crystal, functional, remark, result
CaS(100) (Fm-3m) on an AlP(110) (F-43m) substrate, r2SCAN+rVV10, -, work of separation per unit area 0.407 J/m²; d_min (film–substrate) 2.39 Å; interface dipole (ID) -1.30 eV
SiO2(01-11) (P3_221) on a ScAlN2(110) (Pmc2_1) [wurtzite (10-10)] substrate, r2SCAN+rVV10, -, work of separation per unit area 2.00 J/m²; d_min (film–substrate) 1.70 Å; interface dipole (ID) 0.718 eV
I4/mcm Zr2Si(101) on Fm-3m CaF2(110), r2SCAN+rVV10, this method failed a lab check: work of separation, work of separation per unit area 0.947 J/m²
VS2 bilayer, r2SCAN+rVV10, this method failed a lab check: work of separation, separation energy per unit area 0.323 J/m²
Ta(110) bonded to fluorite-type ThO2(111), r2SCAN+rVV10, this method failed a lab check: a work of adhesion's change between two substrates, "interface separation energy 1.57 J/m²; min(W_sep, 2γ_metal) 1.57 J/m²; θc 117 deg"
Fm-3m NdSe(100) on F-43m AlSb(110), r2SCAN+rVV10, this method failed a lab check: work of separation, work of separation per unit area 1.02 J/m²
ZnS(110) (F-43m) on a Si(110) (Fd-3m) substrate, r2SCAN+rVV10, -, work of separation per unit area 2.09 J/m²; d_min (film–substrate) 2.25 Å; interface dipole (ID) -0.344 eV
"F-43m ZnTe(111)A on P3121 Se(10-10), fit 2", r2SCAN+rVV10, -, work of separation per unit area 0.282 J/m²; d_min (film–substrate) 2.88 Å; interface dipole (ID) 0.384 eV
AgBr(100) (Fm-3m) on a ZnSe(100) (F-43m) substrate, r2SCAN+rVV10, -, work of separation per unit area 0.704 J/m²; d_min (film–substrate) 2.70 Å; interface dipole (ID) -0.642 eV
Fm-3m ZrN(100) on I-42m V3S(110), r2SCAN+rVV10, -, work of separation per unit area 3.73 J/m²; d_min (film–substrate) 2.04 Å; contact potential Vc -1.47 eV
FeRh(100) (Pm-3m) on a CaO(100) (Fm-3m) substrate, r2SCAN+rVV10, this method failed a lab check: work of separation, work of separation per unit area 1.10 J/m²
NaCl(100) (Fm-3m) on a GaSe(0001) (P-6m2) substrate, r2SCAN+rVV10, -, work of separation per unit area 0.187 J/m²; d_min (film–substrate) 3.49 Å; interface dipole (ID) -0.0831 eV
YF3(010) (Pnma) on an In4Te3(010) (Pnnm) substrate, r2SCAN+rVV10, -, work of separation per unit area 0.214 J/m²; d_min (film–substrate) 2.60 Å; interface dipole (ID) -0.0305 eV
HfTe2(0001) (P-3m1) on a BeTe(110) (F-43m) substrate, r2SCAN+rVV10, this method failed a lab check: work of separation, work of separation per unit area 0.195 J/m²
P41212 SiO2(100) on Pnma P2O5(100), r2SCAN+rVV10, -, work of separation per unit area 1.84 J/m²; d_min (film–substrate) 1.60 Å; interface dipole (ID) -0.195 eV
ZrTe(10-11) (P-6m2) on a GaN(11-20) (P6_3mc) substrate, r2SCAN+rVV10, this method failed a lab check: work of separation, work of separation per unit area 1.98 J/m²